DFT results

Task: estimate the r²SCAN result for Sc2NCl in R-3m.
Answer: modulus of rigidity 64 GPa and Young modulus 159 GPa

Q: What does r2SCAN+U give for Li4Cr2Si3O10 in C2/c?
A: The modulus of rigidity is 51 GPa and the Young modulus is 126 GPa.

Q: What does r²SCAN give for Ti3Pd5 in P4/mmm, no. 123?
A: The modulus of rigidity is 48.3 GPa and the Young modulus is 133 GPa.

Q: What does r²SCAN give for triclinic Mg2B2O5?
A: The modulus of rigidity is 66 GPa and the Young modulus is 170 GPa.
When Mg2B2O5 (phase not stated) is measured, the Young's modulus is 264.6 GPa (single crystal, whisker, along whisker axis).

Q: What does r²SCAN give for Ti4CN in P21/c, no. 14?
A: The modulus of rigidity is 127 GPa and the Young modulus is 316 GPa.

Q: What does r²SCAN give for UNbC2 in R-3m, no. 166?
A: The modulus of rigidity is 140 GPa and the Young modulus is 346 GPa.

Task: estimate the r2SCAN+U result for PbNiF6 in R-3.
Answer: modulus of rigidity 26 GPa and Young modulus 62 GPa

Task: estimate the r²SCAN result for NbFe in R-3m.
Answer: modulus of rigidity 84 GPa and Young modulus 219 GPa

Q: What does r2SCAN+rVV10 give for Hg2BeTe3 in Cmc21, no. 36?
A: The modulus of rigidity is 20 GPa and the Young modulus is 52 GPa.

Q: What does r²SCAN give for Ta2NbRe in Fm-3m, no. 225?
A: The modulus of rigidity is 74 GPa and the Young modulus is 202 GPa.

Q: What does r2SCAN+rVV10 give for In3GaSb4 in I-42m, no. 121?
A: The modulus of rigidity is 25 GPa and the Young modulus is 64 GPa.

Task: estimate the r2SCAN+U+rVV10 result for Mg5O2(AsO4)2 in P-1, no. 2 (without spin polarization).
Answer: modulus of rigidity 32.2 GPa and Young modulus 80.2 GPa